{"formula": "TiIrP", "sg": "Pnma, orthorhombic", "case": "neutral P-on-Ti antisite defect, 24 atoms per supercell, pure elements as reference", "xc": "DFT (r2SCAN)", "formation enthalpy [eV]": 3.96}
{"formula": "RaAg2SnSe4", "sg": "I222", "case": "neutral Ra vacancy, 32-atom cell, from the pure elements", "xc": "PET-MAD-S 1.6 (machine-learned potential)", "formation enthalpy [eV]": 5.98}